hafnium(IV) silicate (HfSiO4) (I4_1/amd), Sc-for-Hf substitution (Sc_Hf), site fraction 1/6 by PBEsol -> lattice parameter a 6.565 Å, c 5.972 Å, average nearest-neighbor distance at the 8-coordinate dopant site 2.213 Å, volume change per atom 0.310 %